## orthorhombic MnCu2Ge in #63
DFT-r2SCAN results
remark: doubtful
atomic volume: 13.1 Å³/atom

## orthorhombic ordered Ag2CdSi0.5Ge0.5S2Se2 in #38
DFT-HSE06 results
atomic volume: 24.5 Å³/atom

## cubic ZrIrCoZn in #216
DFT-r2SCAN results
atomic volume: 14.7 Å³/atom

## monoclinic Pd3Te4 in #12
rVV10 results
atomic volume: 24.8 Å³/atom